Computed values

According to PBE, Hf2VTaSi4 (Pmmm, orthorhombic) has a heat of formation of -0.31 eV atom⁻¹.
At the LDA level, MgS2 (P6_3/mmc, hexagonal) shows an atomic volume of 20.1 A^3/atom.